Computed values

4H-SiC, chlorine-titanium pair (Cl(C)–Ti(Si)), 4H polytype, charge +2, spin 1/2, on the quasi-cubic site of C and the quasi-cubic site of Si, about Cs symmetry, nucleus: C with 4 Si at 1.86 to 1.89 Å, 4.02 Å from the atom with the most spin, mean of 2 alike; HSE06; A_iso(¹³C): 12.8 MHz; anisotropic ¹³C HFC A_aniso (A∥ = A_iso + 2A_aniso): 1.01 MHz; spin-up minus spin-down electron count in the atom's Voronoi cell: 0.010 electrons; atomic s spin population ρs (PAW sphere): 0.002 electrons; p contribution to the site's PAW-sphere spin magnetisation: 0.004 electrons
C (Fd-3m), Be on C's site next to Sn on C's site, charge +1, spin 1/2, about Cs symmetry, nucleus: C with 3 C at 1.52 to 1.56 Å, 1 Be at 1.70 Å and 1 Sn at 2.25 Å, 3.11 Å from the atom with the most spin, mean of 2 alike; DD-PBE0 on HSE06 geometries; A_iso(¹³C): 21.0 MHz; anisotropic ¹³C HFC A_aniso (A∥ = A_iso + 2A_aniso): 9.65 MHz; spin-up minus spin-down electron count in the atom's Voronoi cell: 0.074 electrons